linear response in LDA predicts that Hf₂Zr₅NbN₈ in Immm, orthorhombic has a largest Stoner product of 0.43.